DFT results

At the DFT-PBEsol level, Ge₂N₂O in Cmc2₁, orthorhombic (-1.5% strain applied along the [100] axis) shows an energy relative to the unstrained cell of 1.642 meV/atom and a uniaxial stress, positive in tension of -2.185 GPa.
At the DFT-PBEsol level, In6GaAs6Sb in R3m (+3.6% biaxial strain in the (0001) plane) shows an energy relative to the unstrained cell of 23.27 meV/atom and a mean in-plane stress, positive in tension of 3.472 GPa.
According to PET-OMat-S (machine-learned potential), YZr4O10 in I4/m (+3% shear strain between [110] and [001]) has an energy relative to the unstrained cell of 1.667 meV/atom and a shear stress of 1.554 GPa.
At the MACE-MPA-0 (machine-learned potential) level, Co₅AlCu in I4mm, tetragonal (ε_biax = +0.8% in the (001) plane) shows an energy relative to the unstrained cell of 0.244 meV/atom and a mean in-plane stress, positive in tension of 0.393 GPa.
At the DFT-r2SCAN level, Ga₃In₄As₄Sb₃ in R3m, rhombohedral (ε_biax = -2% in the (0001) plane) shows an energy relative to the unstrained cell of 9.142 meV/atom and a mean in-plane stress, positive in tension of -2.628 GPa.
According to PET-OMAD-S+D3(BJ) (machine-learned potential), In₄AlP₄As in R3m, rhombohedral (+2% equibiaxial strain in (112̄0), other strain components zero) has an energy relative to the unstrained cell of 9.780 meV/atom and a mean in-plane stress, positive in tension of 3.072 GPa.
At the MACE-MPA-0 (machine-learned potential) level, GdOH in R3̄m, rhombohedral (ε_biax = +3% in the (0001) plane) shows an energy relative to the unstrained cell of 15.21 meV/atom and a mean in-plane stress, positive in tension of 5.917 GPa.
At the PET-MAD-S 1.6 (machine-learned potential) level, Zr₂AuGa₃ in R3̄m, rhombohedral (ε_biax = +2.4% in the (112̄0) plane) shows an energy relative to the unstrained cell of 16.27 meV/atom and a mean in-plane stress, positive in tension of 6.020 GPa.
At the SevenNet-l3i5 (machine-learned potential) level, PtNiSi₂ in Pm, monoclinic (ε_biax = +1.6% in the (001) plane) shows an energy relative to the unstrained cell of 3.633 meV/atom and a mean in-plane stress, positive in tension of 2.632 GPa.
At the DFT-PBEsol level, Ca₆MoWO₁₂ in R3̄, rhombohedral (+2% strain applied along the [112̄0] axis) shows an energy relative to the unstrained cell of 2.351 meV/atom and a uniaxial stress, positive in tension of 2.911 GPa.
According to DFT-PBEsol, Sn₂Ge₂Si₃ in R3m, rhombohedral (ε_biax = -1.6% in the (0001) plane) has an energy relative to the unstrained cell of 6.305 meV/atom and a mean in-plane stress, positive in tension of -2.540 GPa.
At the CHGNet 0.3.0 (machine-learned potential) level, TiMnFePt in Pmmm, orthorhombic (-1.2% strain applied along the [001] axis) shows an energy relative to the unstrained cell of 0.612 meV/atom and a uniaxial stress, positive in tension of -1.103 GPa.
According to SevenNet-0 (machine-learned potential), Sr3HfTiO7 in I4mm (+1.5% biaxial strain in the (110) plane) has an energy relative to the unstrained cell of 4.796 meV/atom and a mean in-plane stress, positive in tension of 3.544 GPa.
According to r²SCAN+rVV10, Li₂BaSiO₄ in I4̄2m, tetragonal (ε_biax = -2% in the (100) plane) has an energy relative to the unstrained cell of 5.058 meV/atom and a mean in-plane stress, positive in tension of -3.180 GPa.
At the CHGNet 0.3.0 (machine-learned potential) level, Cs₂ReF₆ in P3̄m1, trigonal (ε_biax = -0.75% in the (0001) plane) shows an energy relative to the unstrained cell of 0.212 meV/atom and a mean in-plane stress, positive in tension of -0.229 GPa.
According to PET-MAD-S 1.6 (machine-learned potential), Cu₄Ag₂PdIn₃Sn₂ in Pm, monoclinic (+3% strain along [001], no Poisson relaxation) has an energy relative to the unstrained cell of 5.326 meV/atom and a uniaxial stress, positive in tension of 2.868 GPa.
According to MACE-MPA-0 (machine-learned potential), Pd6NiAg in P4/mmm (+0.5% uniaxial strain along [001]) has an energy relative to the unstrained cell of 0.084 meV/atom and a uniaxial stress, positive in tension of 0.357 GPa.
At the r²SCAN+D3(BJ) level, C6H6BFO2 in P21/c (+2% biaxial strain in the (010) plane, other dimensions held) shows an energy relative to the unstrained cell of 0.802 meV/atom and a mean in-plane stress, positive in tension of 0.636 GPa.
At the PET-OMat-S+D3(BJ) (machine-learned potential) level, Nb2Os3Sn2 in R3m (-1% uniaxial strain along [0001]) shows an energy relative to the unstrained cell of 1.307 meV/atom and a uniaxial stress, positive in tension of -2.398 GPa.
According to SCAN+rVV10, Ga6NP5 in P3m1 (-0.5% biaxial strain in the (0001) plane) has an energy relative to the unstrained cell of 0.441 meV/atom and a mean in-plane stress, positive in tension of -1.121 GPa.
At the GFN1-xTB (tight binding) level, Pb₃CdSe₂Te₂ in R3̄m, rhombohedral (ε_biax = -1.5% in the (112̄0) plane) shows an energy relative to the unstrained cell of 3.882 meV/atom and a mean in-plane stress, positive in tension of -1.520 GPa.
According to PET-OMAD-S (machine-learned potential), Ca4HfPtO8 in P2/m (-1.5% biaxial strain in the (010) plane) has an energy relative to the unstrained cell of 4.744 meV/atom and a mean in-plane stress, positive in tension of -4.074 GPa.
At the PET-MAD-S 1.6 (machine-learned potential) level, M'-type LuTaO₄ (ε_biax = +2% in the (100) plane) shows an energy relative to the unstrained cell of 6.790 meV/atom and a mean in-plane stress, positive in tension of 4.299 GPa.
According to PET-OMat-S (machine-learned potential), Fe₄IrAl₅ in P4/mmm, tetragonal (ε_biax = -1.6% in the (001) plane) has an energy relative to the unstrained cell of 4.736 meV/atom and a mean in-plane stress, positive in tension of -4.001 GPa.
At the CHGNet 0.3.0 (machine-learned potential) level, Ag₂Sn₂SiGeSe₈ in C2, monoclinic (ε_biax = -1% in the (010) plane) (remark: doubtful: it relaxed to a cell whose proportions differ from the given one's by over 8%) shows an energy relative to the unstrained cell of 0.184 meV/atom and a mean in-plane stress, positive in tension of -0.114 GPa.
According to PET-MAD-S 1.6 (machine-learned potential), L12 VCo₃ (ε_biax = +2% in the (111) plane) has an energy relative to the unstrained cell of 13.50 meV/atom and a mean in-plane stress, positive in tension of 9.869 GPa.
At the PET-OMat-S (machine-learned potential) level, Fe₃Co₄Ni₅ in Pmm2, orthorhombic (ε_biax = +1.5% in the (001) plane) shows an energy relative to the unstrained cell of 2.925 meV/atom and a mean in-plane stress, positive in tension of 2.757 GPa.
At the PET-OMat-S (machine-learned potential) level, Ba2CoAuN in P4/mmm (-1% biaxial strain in the (001) plane) shows an energy relative to the unstrained cell of 1.977 meV/atom and a mean in-plane stress, positive in tension of -1.325 GPa.
According to MACE-MPA-0 (machine-learned potential), CuGa₂PS₂ in I4̄m2, tetragonal (+4.5% strain along [001], no Poisson relaxation) has an energy relative to the unstrained cell of 10.59 meV/atom and a uniaxial stress, positive in tension of 3.713 GPa.
At the rigid-ion Morse (force field) level, SnO₂ in Fd3̄m, cubic (shear strain of +1.5% between the [110] and [001] directions) shows an energy relative to the unstrained cell of 0.783 meV/atom and a shear stress of 1.115 GPa.
At the DFT-r2SCAN level, Mn₅Si₃ in P6₃/mcm, hexagonal (ε_biax = +1% in the (0001) plane) shows an energy relative to the unstrained cell of 3.366 meV/atom and a mean in-plane stress, positive in tension of 5.294 GPa.
At the DFT (LDA) level, GeBi2Sb2Te7 in P-3m1 (-0.75% uniaxial strain along [11-20]) shows an energy relative to the unstrained cell of 0.335 meV/atom and a uniaxial stress, positive in tension of -0.469 GPa.